{"compound": "FrPd2Cl8", "space_group": "P2/m", "method": "r²SCAN+rVV10", "plasma energy [eV]": 2.57, "r.m.s. Fermi speed [×10⁵ m/s]": 8.49, "ρ0λ product [×10⁻¹⁶ Ω m²]": 62.9, "minimum plasma energy ħω_p [eV]": 0.10, "plasma frequency along the direction where it is highest [eV]": 4.45, "ρλ along the most favorable axis [×10⁻¹⁶ Ω m²]": 21.0}
{"compound": "C16H14Cl2O3", "space_group": "P2_1", "method": "r²SCAN+rVV10 shifted to the HSE06 gap", "index of refraction at 12° to the a-axis for a wavelength of 589 nm": 1.65, "refractive index nb at 589 nm": 1.94, "n(589 nm) at 13° from c": 2.10}
{"compound": "Ti3Rh4Cu", "space_group": "P4/mmm", "method": "r²SCAN", "volume [Å3/atom]": 14}
{"compound": "IrPtGa2", "space_group": "P4/mmm", "method": "r²SCAN", "volume [Å3/atom]": 14}